| Formula | Symmetry | System | Theory | Remark | Result |
|---|---|---|---|---|---|
| Pb2Ge3S2Se3 | R3m | 0.5 GPa | PET-OMat-S (machine-learned potential) | - | atomic volume 24.7 Å³ per atom |
| TaTe2H | R3m | - | HSE06+D3 | - | lowest zone-center optical phonon frequency (negative if imaginary) 116.4 cm^-1 |
| Bi2InTe2Se2Cl | Cm | - | DFT (PBEsol) | doubtful | static εr 62.6 |
| CuCoPd2As2 | P-4m2 | - | r2SCAN meta-GGA | - | N(E) within ~0.2 eV of EF 0.518 states/eV per atom; degree of spin polarisation around EF 25.87 %; largest on-site spin moment 1.116 μ_B |